Computed values

L12 Ni3Al, +1.6% biaxial strain in the (001) plane, other dimensions held by HSE06 -> net magnetic moment μ 0.31 μB/atom; vs experiment: unstrained Ni3Al (L12, Pm-3m): saturation moment per atom = 0.0575 μB
MgTiN2 [Pnma] by PBEsol (remark: without LO-TO splitting) -> highest optical phonon frequency at Γ 739 cm^-1
ordered Al0.5In0.5VO4 [C2/m, monoclinic] by PBEsol (remark: doubtful) -> hole conductivity effective mass (directional harmonic mean) 1.975 m₀
ordered In0.5Al0.5P0.25As0.75 [P-4m2, tetragonal], +1% biaxial strain in the (110) plane by HSE06 -> calculated bandgap 1.53 eV
ordered CuIn0.5Ga0.5SeS [Fmm2, orthorhombic], -1.5% uniaxial strain along [010] by r2SCAN -> E(ε) − E(0) 1.460 meV per atom, uniaxial stress (tension positive) -1.458 GPa
ordered Cs1.5Rb0.5NiO2 [Amm2, orthorhombic] by PET-OMat-S (machine-learned potential) -> polycrystalline shear wave velocity 1.458 km s⁻¹, Debye temperature derived from elastic moduli 163.6 K
Cu3AsS4 [I-42m] by LDA -> lowest ω_opt(Γ) (< 0 if imaginary) 81.22 cm^-1
BaInAu2Zn [I-4m2, tetragonal] by PBEsol -> in-plane ρ_0 × λ (⊥ c) 11.60 10⁻¹⁶ Ω m², product of resistivity and electron mean free path along the c direction 20.40 10⁻¹⁶ Ω m², isotropic Poisson ratio (VRH) 0.388, speed of sound (longitudinal, polycrystalline) 2.971 km s⁻¹, polycrystalline shear wave velocity 1.269 km s⁻¹, Debye temperature derived from elastic moduli 148.3 K
YbRu2P2 [I4/mmm, tetragonal] by r2SCAN -> length of lattice vector a 4.031 Å, D_calc 9.325 g/cc, mean nearest-neighbor separation 2.484 Å
Zn3Al [P-6m2] by LDA -> V/N 14.4 Å³/atom
tetragonal rutile SnO2, -3% biaxial strain in the (110) plane, other dimensions held by PBEsol+D3 -> calculated bandgap 1.69 eV; vs experiment: unstrained SnO2 (P42/mnm): band gap = 3.6 eV (bulk)
Au2In2Sb [P-3m1, trigonal], -4.5% uniaxial strain along [11-20], other dimensions held by PBEsol -> electronic DOS in a window of about ±0.2 eV centered on the Fermi energy 0.367 states/eV per atom, E(ε) − E(0) 12.29 meV per atom, uniaxial stress (tension positive) -4.029 GPa